crystal  symmetry  method  conduction-band effective mass [mₑ]
Ca4 F2 O3  C2/m, #12  DFT (PBEsol)  0.52